With r²SCAN shifted to the HSE06 gap, we obtain for RuSc3K4O8 (R-3m, rhombohedral) a n(E ⊥ c) at 589 nm of 2.04 and a n (E ∥ c, λ = 589 nm) of 1.89.
Calculations on CaSr2N (Immm, orthorhombic) with r²SCAN+rVV10 yield a bare conduction-electron plasma energy E_p of 2.63 eV, a minimum Drude plasma frequency over polarization directions of 2.46 eV, a lowest volume plasmon energy E_p of 8.40 eV, a solar-weighted absorptance of an optically thick sample of 67 %, a daylight transmission at 10 nm thickness of 66 % and a bandwidth of hyperbolic dispersion of 0.00 eV.
Calculations on C8H14O8 (P-1) with r²SCAN+rVV10 yield an average QTAIM charge of C of 0.80 e, an average QTAIM charge of H of 0.24 e and an average QTAIM charge of O of -1.22 e.
With r²SCAN+U+rVV10, we obtain for MnTlBr2Cl (P4/mmm, tetragonal) a density of states effective mass for electrons of 0.35 m_e, an effective density of states for electrons at T = 300 K of 5.3e+18 per cm³, an energy of the next same-spin conduction band above the lowest conduction band of 0.46 eV, a valence-band hole effective mass of 1.7 m_e, a valence-band density-of-states effective mass of 6.3 m_e and a 300 K effective density of valence-band states N_V of 4e+20 per cm³.